Simulation summary

[r2SCAN ΔSCF on r2SCAN+rVV10 geometries] bare RuAl(110), N atom (bonded to N and O) of intact adsorbed N2O, coverage 1.00 per nm² (remark: its lab check passed, but had no case like this; at best metastable, as a reacted form is lower): N 1s core-level binding energy relative to EF (calibrated against one experimental peak) = 399.20 eV
[transition-state theory on rev-vdW-DF2//r2SCAN+rVV10 (no better than guessing on published processes)] clean TiN(100) versus amorphous Al2O3 with a surface OH density of 7.2 per nm², initial uptake of bis(tert-butylimido)bis(dimethylamido)molybdenum with no inhibitor, at 10 Pa precursor (remark: this method missed its lab check on sticking probabilities; first steps on ideal surfaces, not a film's selectivity; one patch of a glass that a learned potential made; the limits are for a further step that takes 1 s or no time; the slab has a lower form; this approach missed its lab check on selectivity; uptake on TiN(100) may be too high): lower bound on log₁₀(r_TiN(100)/r_Al2O3) at 250 °C = 0.3, lower bound on log₁₀(r_TiN(100)/r_Al2O3) at 350 °C = 1.8, upper limit of the base-10 logarithm of the uptake rate on TiN(100) relative to Al2O3 at 250 °C = 1.6, upper limit of the base-10 logarithm of the uptake rate on TiN(100) relative to Al2O3 at 350 °C = 2.8
[ωB97M-V without VV10//ωB97X-D3(BJ)] gaseous Mo(allyl)(CO), name: (allyl)(carbonyl)molybdenum (remark: a ground state's spin is unsure): molecular dipole moment = 4.74 D
[PBEsol ΔSCF on r2SCAN geometries] amorphous HfO2 sandwiched between two Ru(0001) electrodes, Hf atom (bonded to 5 O at 2.03 to 2.15 Å and 3 Ru at 3.05 to 3.57 Å; 2.8 Å into the amorphous HfO2 from the electrode's outer plane) in a stack (remark: atoms' shifts narrowly missed their lab check; one small model of the interface; the stack has a lower, rebuilt form; a final state screened by an electron from the metal, up to 1 eV under the poorly screened one; the shift's zero is unsure by a few tenths of an eV; the frozen core made Hf's shifts 21% too large in test molecules): core-level shift (CLS) of Hf 4f from its mean binding energy in amorphous HfO2 between 3 and 5.5 Å from the metal = -0.25 eV, initial-state Hf 4f core-level BE shift (zero at the mean line 3–5.5 Å from the metal in amorphous HfO2) = 0.19 eV, final-state contribution to the Hf 4f core-level shift relative to the mean line in amorphous HfO2 3 to 5.5 Å from the metal = -0.44 eV